Simulation summary

chalcopyrite BeSnP2, carriers: holes, per-atom: 0.05 by PBEsol => superconducting temperature with 0.05 holes per atom 0.0 K, superconducting temperature by anisotropic theory with 0.05 holes per atom 0.0 K, electron-phonon coupling λ with 0.05 holes per atom 0.27, logarithmic mean energy of the phonons that couple with 0.05 holes per atom 29.6 meV